According to r²SCAN+U, La4NiO8 (Cmmm, #65) has a bulk modulus of 136 GPa.
According to r²SCAN, La3Y13O24 (P1, #1) has a vibrational frequency with the highest IR intensity of 274 cm-1, a band strength A of the most intense IR absorption of 2856 km/mol, a total integrated IR intensity of 34330 km/mol and a highest longitudinal-optic (LO) polar mode frequency of 605 cm-1.
According to r²SCAN, Ag2MgSnS4 (I-4, #82) has a linear strain along a (%) per 1% increase in volume of 0.33 and a percent change in lattice parameter c per 1% change in volume of 0.35.
According to r²SCAN+SOC, n-type carriers in Ag2HgSnSe2S2 (Fmm2, #42) (remark: The undoped crystal's own electrons and holes change the coefficient by 10 μV/K or more up to 10¹⁸ per cm³ at 300 K, up to 10¹⁹ at 600 K and up to 10¹⁹ at 900 K, and the second set's often at heavier doping and lower temperature too. Those values hang on the gap, and on giving electrons and holes the same relaxation time. r2SCAN usually makes a gap too narrow. HSE06 gives these bands a gap of 0.59 eV) has a largest ratio of power factor to scattering time at 300 K with a thermopower of at least 100 μV/K in magnitude of 0.54 ×10¹⁰ W/(m K² s).